Computed values

vdW-DF-cx predicts that TiV3N2 (Imma) (remark: doubtful: it includes the strain energy of another functional's geometry) has an energy of mixing ΔE_mix (reference states: Ti2N and V2N, both in space group P42/mnm) of 7.077 meV/atom.